DFT results

With r2SCAN+rVV10, we obtain for the reaction Ru(tmm)(CO)3 → Ru(tmm)(CO)2* + CO (Ru(tmm)(CO)3 = tricarbonyl(trimethylenemethane)ruthenium) at a full inhibitor layer of 1,3-dimethylimidazol-2-ylidene (bound by IMe + H* → C5H9N2*; 0.7 per nm²) on a-SiO2 with a surface OH coverage of 4.1 per nm² (slab cell with a surface area of 1.45 nm²) (remark: not checked against measurements; from a constrained structure, not a true saddle; one patch of a glass that a learned potential made; the slab has a lower form) an ETS relative to the separated reactants of 0.95 eV, an energy barrier with respect to the adsorbed state of 1.66 eV and an increase in TS energy caused by the inhibitor, relative to the uninhibited surface, each at its best site of -0.08 eV.